Calculated properties

Ta2V3Cu (R-3m) was studied in BEEF-vdW, where its volume per atom equals 14.9 Å³/atom.

VTa2N3 (Amm2) was studied in optB86b-vdW, where its volume per atom equals 10.1 Å³/atom.

ScBrCl2 (P1) was studied in r²SCAN+D3(BJ), where its volume per atom equals 27.4 Å³/atom.

Cu3WNbTa (Pm) was studied in GGA-PBEsol, where its volume per atom equals 14.2 Å³/atom.

β-TiAl2O5 (Cmcm) ((100)-plane biaxial strain: +1.5%) was studied in GGA-PBEsol, where its volume per atom equals 10.3 Å³/atom.

CdTiWO6 (P312) was studied in r²SCAN, where its volume per atom equals 12.1 Å³/atom.

V2Nb2Ta (Cmcm) was studied in GGA-PBEsol, where its volume per atom equals 15.8 Å³/atom.

CeSH (P6_3/mmc) was studied in r²SCAN, where its volume per atom equals 17.3 Å³/atom.

InAlHf2Sc4C2 (I4/mmm) was studied in HSE, where its volume per atom equals 18.1 Å³/atom.

GeSi3 (P3m1) was studied in SevenNet-l3i5 (machine-learned potential), where its volume per atom equals 21.2 Å³/atom.

In4NP2As (Pmm2) was studied in r²SCAN, where its volume per atom equals 23.4 Å³/atom.

Within r²SCAN, InLiSSe (I2_12_12_1) (uniaxial strain ε = +3% along [100]) is found to have a volume per atom of 24.7 Å³/atom.

Within MACE-MPA-0 (machine-learned potential), AuKCsSb (Ama2) is found to have a volume per atom of 39.5 Å³/atom.

Ca2BN2Br (R-3m) was studied in PET-OMAD-S (machine-learned potential), where its volume per atom equals 18.1 Å³/atom.

Sn4PbSe5 (R-3m) was studied in r²SCAN, where its volume per atom equals 27.7 Å³/atom.

Fe3WSi2 (P4/mmm) (uniaxial strain ε = +1.5% along [100]) was studied in HSE, where its volume per atom equals 10.9 Å³/atom.